Calculated properties

| Compound | Symmetry | System | Theory | Remark | Result |
|---|---|---|---|---|---|
| intermetallic CoNi<sub>4</sub>Cu<sub>3</sub> | P2/m | -1% (001) biaxial strain | HSE06 | - | calculated bandgap energy 0.0 eV |
| AgSnBi | I4mm | - | rev-vdW-DF2 | doubtful | average v<sub>F</sub> 8.582 10⁵ m/s |
| CaAuIn3 | I4mm | - | r2SCAN | - | DOS within ~0.2 eV of E<sub>F</sub> 0.312 states/eV per atom |
| calcium hafnium titanium oxide (Ca<sub>3</sub>HfTiO<sub>7</sub>) | I4mm | at 16 GPa | PBEsol | - | calculated lowest direct bandgap 2.194 eV |
| Co5Al6 | Immm | - | PBEsol | - | DOS within ~0.4 eV of E<sub>F</sub> 0.461 states/eV per atom; isotropic shear modulus μ (Hill approximation) 107.5 GPa; E<sub>VRH</sub> 266.5 GPa; VRH Poisson's ratio 0.240; longitudinal sound velocity v<sub>l</sub> (polycrystalline) 7.429 km s⁻¹; shear sound speed (polycrystalline) 4.345 km s⁻¹ |
| Pd4Co5 | I4/mmm | - | PBEsol | - | DOS within ~0.2 eV of E<sub>F</sub> 0.937 states/eV per atom; spin polarization around the Fermi energy -70.53 %; maximum spin magnetic moment on a single atom 1.845 Bohr magnetons |
| AgMnTiS4 | Imma | - | PBEsol+DMFT | - | largest paramagnetic-state d-shell local moment at long times 3.397 Bohr magnetons; instantaneous d-shell moment (maximum over sites) 3.604 Bohr magnetons |
| yttrium boride (YB<sub>6</sub>) | Pm-3m | +1% (110) biaxial strain | r2SCAN | - | DOS within ~0.2 eV of E<sub>F</sub> 0.119 states/eV per atom; strain energy E<sub>s</sub> 1.838 meV per atom; average of the two in-plane principal stresses (tension taken as positive) 3.115 GPa |